Computed values

Ta4BiS7 (space group C2/m), close pair by rVV10 => N(E) within ~0.4 eV of EF 0.528 states/eV per atom
BaSrMg2Si2 (space group P4mm), neutral Sr-on-Mg antisite, 24-atom cell by r²SCAN => N(E) within ~0.4 eV of EF 0.118 states/eV per atom
diiron silicide (space group P-3m1) by GGA-PBEsol => N(E) within ~0.4 eV of EF 0.672 states/eV per atom, spin polarization ratio near the Fermi energy 22.73 %, maximum site-projected spin moment 2.553 μ_B
Ga6Al2N7P (space group P3m1) by HISS => N(E) within ~0.4 eV of EF 0.025 states/eV per atom
Sc4As2PSe (space group P4/mmm) by MS2 => N(E) within ~0.4 eV of EF 0.235 states/eV per atom, mixing energy relative to Sc4As3Se and Sc4P3Se in the Pm-3m structure 6.563 meV/atom
Ti5Al2CN2 (space group R-3m), neutral carbon vacancy defect, 40-atom cell by GGA-PBEsol => N(E) within ~0.4 eV of EF 0.504 states/eV per atom
Zr2TaWC4 (space group P2/m), neutral carbon vacancy defect (next to 1 Ta, 2 W and 3 Zr), 32-atom cell by r²SCAN => N(E) within ~0.4 eV of EF 0.254 states/eV per atom
TiV3Rh4 (space group I4/mmm) by r²SCAN => N(E) within ~0.4 eV of EF 1.131 states/eV per atom